Formula & Symmetry & Case & Theory & Remark & Result \\
\hline
an extra W atom in amorphous GeS2 & - & mean over cells' lowest sites & DD-PBE0 on r2SCAN geometries & not checked against measurements; a learned potential made the glass; charge or spin leaves the guest in some cells; the guest binds to a flaw of the glass in some cells; an electronic state is unsure & (+2/+1) defect level above the top of the valence band 0.62 eV \\
lead(II) zirconate (PbZrO$_3$) & No. 55 & N interstitial (N$_\text{i}$) & DD-RSH-CAM & this charge state isn't settled & d$_{NN}$(N–O) at q = +5 1.34 angstrom; d$_{NN}$(N–O) at q = +3 1.23 angstrom; d$_{NN}$(N–O) at q = 0 1.34 angstrom; d$_{NN}$(N–O) at q = -1 1.44 angstrom; d$_{NN}$(N–Zr) at q = -3 2.12 angstrom \\
SiO$_2$ in the α-cristobalite phase with 4.9 Cl atoms per nm² on its (101) facet & - & recoil ejection of Si from the surface, silicon at a depth of 3.37 Å from the slab's highest atom, attached through 4 Si–O bonds, recoiling perpendicularly outward, 0 K, 1.63 nm² cell & PBEsol on r2SCAN geometries & not checked against measurements & energy required to fully detach neutral Si without re-optimisation of any atomic positions 21.70 eV \\
hexagonal lanthanum sesquioxide & No. 164 & Al–vacancy complex (Al$_\text{La}$–V$_\text{O}$), charge +1, spin 1/2, on the O site with 6 La at a mean 2.73 Å, about Cs symmetry, nucleus: La with 6 O at 2.34 to 2.77 Å, 3.89 Å from the atom with the most spin, mean of 2 alike & DD-PBE0 on HSE06 geometries & the isotropic part lacks core polarization & isotropic HFCC for lanthanum-139 190 MHz; anisotropic HF constant b of ¹³⁹La (defined by A∥ = a + 2b) 24.2 MHz \\
wet-chemical scission of the aluminum silicate model compound SiF$_3$–OAl(OH)$_2$(H$_2$O) at its Si–O linkage by F⁻ in aqueous medium & - & 3 added explicit waters, c(etchant) = 1 mol/L, along the associative path & ωB97M-V/SMD//B3LYP-D4 & this method missed its lab check; the metal has fewer neighbors than in many solids, so may react far more easily than its film; the metal may hold too few waters; forms with a further bridge, which can be much lower, were left out & maximum Gibbs energy rise from the reactants or any minimum to a later transition state at 25 °C 30.5 kJ mol⁻¹; log10 of the per-bond transition state theory rate in s⁻¹ at 25 °C in 1 M etchant 7.4 \\
initially bare cubic TaN(100), then modified (N replaced by 3 F: 1.3 per nm²) & - & recoil ejection of F from the surface, T = 0 K, cell area A = 0.77 nm², outward recoil ⊥ surface, outermost F bound to 1 surface Ta & r2SCAN molecular dynamics & not checked against measurements; the fragment may still share charge with the slab where its flight was stopped & estimated kinetic energy remaining in the outward motion of F once free of the surface, given a recoil of 6.3 eV 0.19 eV \\
In-Ga-Zn oxide (amorphous, 5:1:6 metal atomic ratio) & - & O atom (bonded to 1 In and 2 Ga at 1.85 to 2.14 Å), defect-free quenched configuration #5 & r2SCAN with semicore states & such values missed their lab check; a learned potential made the glass & ¹⁷O C_Q 4.36 MHz \\
the gas-phase protolysis SiH(CH3)3 + CH3C(O)OH → SiH(CH3)2(OC(CH3)(O)) + CH4 & - & - & ωB97X-D3(BJ) & - & ΔS of reaction at 1 bar and 298 K -24.6 J/(mol K); ZPE correction to ΔH$_{rxn}$ -3.2 kJ mol⁻¹ \\
wurtzite gallium mononitride & No. 186 & Ir incorporated on the Ga sublattice (Ir$_\text{Ga}$), charge 0, spin 1, about Cs symmetry, nucleus: Ga with 4 N at 1.93 to 1.96 Å, 3.2 Å from the atom with the most spin & HSE06 & the isotropic part lacks core polarization & smallest-magnitude principal value of the ⁶⁹Ga hyperfine tensor -11.3 MHz; middle principal value of A(⁶⁹Ga) by magnitude -13.0 MHz; ⁶⁹Ga principal hyperfine coupling constant (largest in magnitude) -13.2 MHz \\
unsaturated Si bond on an Si atom bonded to one Ge, one O and one Si near the interface of HfO$_2$/SiO$_2$ on Si$_{0.5}$Ge$_{0.5}$(001) with the in-plane lattice constant of Si & - & 0.4 Å into the Si0.5Ge0.5 from interface 4, the lower (001) face of Si0.5Ge0.5 against SiO2, total charge -1, reaction: Si-H + H in a bond of the channel → bare Si + H2 & HISS + transition-state theory with a kT/h prefactor & one path at one site in one model; the bonds that change differ from those named; the same calculation in HSE06 missed its lab check & common logarithm of the forward rate coefficient in s⁻¹, with zero-point correction, at 125 °C -7.8; common logarithm of the forward rate coefficient in s⁻¹, with zero-point correction, at 400 °C 0.9; log10(k$_{reverse}$ [s⁻¹]) at 125 °C, incl. ZPE 4.3; log10(k$_{reverse}$ [s⁻¹]) at 400 °C, incl. ZPE 8.0 \\
amorphous GaZnO_x (Ga/Zn = 1/2) & - & O atom (neighbours Ga at 1.92 Å (which has 4 O), Zn at 1.99 Å (4 O), Zn at 2.00 Å (4 O), Zn at 2.01 Å (4 O)), defect-free, melt-quenched sample 7, broadened by 1 eV, energy scale aligned to the experimental peak of ZnO & r2SCAN with half a core hole & not checked against measurements; a learned potential made the glass & O K-edge absorption cross section at the 1st of 5 peaks 1.09 Mb; maximum cross-section σ$_{max}$ of O K-edge absorption peak 2 of 5 0.96 Mb; photoabsorption cross-section σ at the 3rd of 5 O K-edge peaks 0.99 Mb; O K-edge XAS peak cross-section (peak 4 of 5) 0.95 Mb; O K-edge XAS peak cross-section (peak 5 of 5) 0.46 Mb \\
amorphous InZnO_x (In/Zn = 1/2) & - & O atom (bonded to 4 In; 2.75 Å from the defect) at interstitial H (charge -1; as a hydroxyl; nearest metals Zn at 2.3 Å, Zn at 2.5 Å, In at 2.6 Å, In at 2.6 Å and In at 2.8 Å) & LAK on r2SCAN geometries & such values missed their lab check; a learned potential made the glass; it may ionize in a larger cell; metals trap two of the electrons, and in HSE06 such forms are almost never as stable as charge +1; includes a lasting rearrangement of the glass; the sign means little, as η is near 1 & ¹⁷O C_Q 1.11 MHz \\